According to r2SCAN+rVV10, the band of the rock of SiH2 bonded to two Si (the higher in wavenumber of 2 such; one mode per cell) at the reacting site before the step H* + H* → H2(g) (with both atoms from the first of two neighbouring top atoms that aren't dimerised (SiH-H and SiH-H); each site atom also has an outer H) on Si(001)-(2×1) surface covered with adsorbed hydrogen (2.4 nm² per periodic cell) (remark: less sure, as it couples to atoms that were held) has a harmonic frequency ω of 428 1/cm and a harmonic frequency with H replaced by D of 321 1/cm.
At the r2SCAN+rVV10 level, the band of the O-H stretch of hydrogen-bonded OH bonded to Si (one mode per cell) at the reacting site after the step O-HfCl3* + N2H4 → O-HfCl2(NHNH2)* + HCl (earlier: HfCl4 binds at O-H and loses Cl as HCl) on hydroxylated α-cristobalite SiO₂(101) (single silanols, 4.9 OH/nm²) (1.6 nm² per periodic cell) (remark: such values missed their lab check in r2SCAN+rVV10; the product may have lower forms) shows a harmonic frequency ω of 3273 1/cm and a harmonic frequency with H replaced by D of 2389 1/cm.
According to r2SCAN+rVV10, a gain peak (mostly the symmetric N-H stretch of weakly hydrogen-bonded NH2 bonded to Si) in the infrared difference spectrum (after less before, reacting groups only, field normal to the surface, 20 cm-1 line width) of the step N-H* + SiMe2(NMe2)2 → N-SiMe(NMe2)2* + CH4 on (0001)-oriented β-Si₃N₄ with 6.0 NH₂ and 6.0 NH surface species per nm² (1.5 nm² per periodic cell) (remark: such values missed their lab check in r2SCAN+rVV10; the product may have lower forms) has a harmonic frequency ω of 3467 1/cm.
According to ωB97X-D3(BJ), gaseous CFClBr⁺ (singlet, cation of: bromochlorofluoromethyl radical) has a harmonic frequency ω_1 (of 6 modes, lowest first) of 272 1/cm, a harmonic frequency ω_2 (of 6 modes, lowest first) of 393 1/cm, a harmonic frequency ω_3 (of 6 modes, lowest first) of 571 1/cm, a harmonic frequency ω_4 (of 6 modes, lowest first) of 593 1/cm, a harmonic frequency ω_5 (of 6 modes, lowest first) of 1120 1/cm and a harmonic frequency ω_6 (of 6 modes, lowest first) of 1395 1/cm.
At the r²SCAN level, H at an interstitial site neighboring substitutional S on the O site in monoclinic HfO₂ (charge +1, at a 3-fold site of O, C1 symmetry, local vibrational mode: the 2nd highest of 2, a bend or wag of H across its bond to O) shows a harmonic frequency ω of 907 1/cm and a harmonic vibrational frequency with ¹⁸O substituted for ¹⁶O at an O site 0.97 Å from the defect H atom of 904 1/cm.
At the HSE06 at r2SCAN's lattice level, Ta on Hf's site next to interstitial H in HfZrO4 (Pc) (polar orthorhombic phase, Hf and Zr in alternate (001) planes, charge -2, C1 symmetry, local vibrational mode: the 3rd highest of 3) shows a harmonic frequency ω of 856 1/cm.
At the PBEsol at r2SCAN's lattice level, interstitial O next to interstitial O in 4H-SiC (P63mc) (4H polytype, charge 0, Cs symmetry, local vibrational mode: the 2nd highest of 4) shows a harmonic frequency ω of 1078 1/cm.
According to PBEsol at r2SCAN's lattice, H at an interstitial site neighboring substitutional F on the O site in sapphire (Al₂O₃) (charge 0, C1 symmetry, local vibrational mode: the highest of 3) has a vibrational wavenumber in the harmonic approximation using a cell with 80 sites and a single k point of 1741 1/cm.
According to RPBE at r2SCAN's lattice, H at an interstitial site neighboring substitutional Cd on the Ga site in hexagonal GaN (charge 0, Cs symmetry, local vibrational mode: the 2nd highest of 4, a bend or wag of H across its bond to N) has a harmonic frequency ω of 997 1/cm.